r²SCAN+rVV10 with HSE06 band edges gives O on As's site in CdIn2GeAs4 [I-42m] (in the growth that favours it most) an E_form at the VBM (q = +1) of 1.32 eV, an E_form at the VBM (q = 0) of 1.78 eV and an E_form at the VBM (q = -1) of 2.39 eV.
DFT-r2SCAN predicts that a substitutionally disordered alloy of PdSe1−xSx (x = 0.25) [P4_2/m] has an enthalpy of formation of -0.40 eV/atom.